1. TiTa₃C₂Si₂ (space group P3m1): optB86b-vdW (remark: doubtful: it includes the strain energy of another functional's geometry) formation energy from the elements -0.7 eV/atom
2. AlKSe₂ (space group I4̄2d): PET-OMAD-S (machine-learned potential) formation energy from the elements -1.1 eV/atom
3. AlIn₅P₅Sb (space group P3m1): TM (remark: doubtful: it includes the strain energy of another functional's geometry) formation energy from the elements -0.1 eV/atom
4. TiWNb₂O₈ (space group Cmmm): HSE06 formation energy from the elements -2.5 eV/atom